Task: estimate the HSE06 result for Mg on B's site next to O on N's site in h-BN (P63/mmc) (at the measured lattice, charge -1, spin 1/2, about Cs symmetry, nucleus: N with 3 B at 1.45 to 1.50 Å, 4.05 Å from the atom with the most spin, mean of 2 alike).
Answer: smallest-magnitude principal value of the ¹⁴N hyperfine tensor 1.02 MHz, ¹⁴N A-tensor eigenvalue of intermediate magnitude 1.04 MHz, principal ¹⁴N hyperfine coupling constant of largest magnitude 1.57 MHz and core contribution to A$_{iso}$(¹⁴N) -0.04 MHz

Q: What does HSE06 give for a complex of an indium-on-gallium substitution and a gallium vacancy defect (In$_\text{Ga}$–Vac$_\text{Ga}$) in gallium nitride (GaN) (charge -2, spin 1/2, about Cs symmetry, nucleus: N with 2 Ga at 1.90 Å and 1 In at 2.07 Å, with the most spin)?
A: The smallest-magnitude principal value of the ¹⁴N hyperfine tensor is 1.68 MHz, the ¹⁴N A-tensor eigenvalue of intermediate magnitude is 2.32 MHz, the principal ¹⁴N hyperfine coupling constant of largest magnitude is 116 MHz and the core contribution to A$_{iso}$(¹⁴N) is -38.8 MHz.